First-principles data

low-density a-InGaZnO4 (ρ = 5.53 g/cm³), hydroxyl's O at an O vacancy holding two H (charge +2) by LAK on r2SCAN geometries (remark: such values missed their lab check; a learned potential made the glass; some sites include a lasting rearrangement of the glass) -> mean magnitude of the ¹⁷O quadrupolar coupling constant C_Q over 8 sites 5.92 MHz, minimum absolute nuclear quadrupole coupling constant C_Q of oxygen-17 among 8 sites 4.34 MHz, maximum magnitude of the ¹⁷O quadrupolar coupling constant C_Q over 8 sites 7.04 MHz, 1σ spread in the magnitude of C_Q(¹⁷O) across 8 sites 0.94 MHz